HSE06 gives substitutional Be on the Ga site at the Pd(001)/GaN(0001) interface (1.42×10¹⁴ cm⁻²) (remark: a coarse k-mesh; a lone dopant may differ; an idealized interface; the same calculation in r2SCAN failed its lab check on Si and Ge) a dopant-induced shift of the electron Schottky barrier of -0.04 eV.